Simulation summary

Formula & Space group & Functional & Remark & Result \\
\hline
MoSSe & No. 187 & GFN1-xTB (tight binding) & doubtful: it relaxed to a cell whose proportions differ from the given one's by over 8% & G_Hill 23.45 GPa; isotropic Young's modulus in the Voigt–Reuss–Hill (VRH) scheme 60.62 GPa; elastic constant C11 137.1 GPa; elastic constant C12 35.49 GPa; elastic constant C13 9.47 GPa \\
NaScF4 & R-3m & GGA-PBEsol & - & G_Hill 33.58 GPa; isotropic Young's modulus in the Voigt–Reuss–Hill (VRH) scheme 86.06 GPa; elastic constant C11 130.0 GPa; elastic constant C12 62.48 GPa; elastic constant C13 35.73 GPa \\
YScN2 & No. 123 & GGA-PBE & - & G_Hill 132.9 GPa; isotropic Young's modulus in the Voigt–Reuss–Hill (VRH) scheme 318.4 GPa; elastic constant C11 353.9 GPa; elastic constant C12 79.96 GPa; elastic constant C13 91.40 GPa; elastic constant C33 348.3 GPa \\
Mg3Ag2Te4 & P-43m & LAK & - & G_Hill 15.72 GPa; isotropic Young's modulus in the Voigt–Reuss–Hill (VRH) scheme 41.36 GPa; elastic constant C11 50.49 GPa; elastic constant C12 30.83 GPa; elastic constant C44 21.53 GPa \\
WO3 & No. 129 & GGA-PBEsol & - & G_Hill 100.0 GPa; isotropic Young's modulus in the Voigt–Reuss–Hill (VRH) scheme 254.7 GPa; elastic constant C11 351.4 GPa; elastic constant C12 207.5 GPa; elastic constant C13 100.1 GPa \\
SrAs2O6 & No. 162 & r²SCAN & - & G_Hill 66.85 GPa; isotropic Young's modulus in the Voigt–Reuss–Hill (VRH) scheme 170.8 GPa; elastic constant C11 299.9 GPa; elastic constant C12 114.9 GPa; elastic constant C13 59.43 GPa \\
Al6PN5 & P31m & PET-OMAD-S (machine-learned potential) & - & G_Hill 92.21 GPa; isotropic Young's modulus in the Voigt–Reuss–Hill (VRH) scheme 233.6 GPa; elastic constant C11 300.3 GPa; elastic constant C12 120.7 GPa; elastic constant C13 89.23 GPa; elastic constant C33 303.7 GPa \\
HgCd2SSe2 & No. 119 & revPBE+D3(BJ) & - & G_Hill 12.19 GPa; isotropic Young's modulus in the Voigt–Reuss–Hill (VRH) scheme 34.01 GPa; elastic constant C11 75.65 GPa; elastic constant C12 37.06 GPa; elastic constant C13 49.35 GPa \\
Nb2Ta3Hf2C7 & No. 107 & MACE-MPA-0 (machine-learned potential) & - & G_Hill 213.5 GPa; isotropic Young's modulus in the Voigt–Reuss–Hill (VRH) scheme 527.4 GPa; elastic constant C11 610.3 GPa; elastic constant C12 233.5 GPa; elastic constant C13 152.7 GPa; elastic constant C33 687.0 GPa \\
Al4CoTh & No. 63 & PET-OMat-S (machine-learned potential) & - & G_Hill 61.70 GPa; isotropic Young's modulus in the Voigt–Reuss–Hill (VRH) scheme 153.4 GPa; isotropic Poisson ratio (VRH) 0.243; polycrystalline longitudinal elastic wave velocity v_l 5.462 km/s; polycrystalline shear wave velocity 3.181 km/s; θ_D^el 400.1 K \\
ordered Ta0.25Nb0.75N & No. 25 & PET-MAD-S 1.6 (machine-learned potential) & doubtful: it relaxed to a cell whose proportions differ from the given one's by over 8% & G_Hill 116.1 GPa; isotropic Young's modulus in the Voigt–Reuss–Hill (VRH) scheme 305.6 GPa \\
AlInCu2O4 & No. 10 & GGA-PBEsol & - & G_Hill 54.72 GPa; isotropic Young's modulus in the Voigt–Reuss–Hill (VRH) scheme 146.9 GPa; directional harmonic mean hole mass ⟨1/m_h*⟩⁻¹ 1.097 m_e \\